First-principles data

Crystal	Space group	Theory	Near-Fermi-level density of states (DOS, window half-width ≈ 0.4 eV) [states/eV per atom]
SrAu<sub>3</sub>Zn<sub>2</sub>	P6/mmm, #191	PBEsol	0.400